Calculated properties

compound, space group, functional, remark, ΔH_f [eV atom⁻¹]
BClBrI, P21/m, rVV10, -, -0.7
FeC₂N₂S₂, "C2/m, No. 12", LDA, not the ground state; doubtful: it includes the strain energy of another functional's geometry, 0.2